## Mo2V9(110) slab in C2/m, 11.9 Å film
DFT-PBEsol results
density of states within about 0.2 eV of the Fermi energy: 1.345 states/eV per atom

## As3Y2Zr(100) slab in I4/mmm, 8.0 Å film
DFT-r2SCAN results
density of states within about 0.2 eV of the Fermi energy: 0.332 states/eV per atom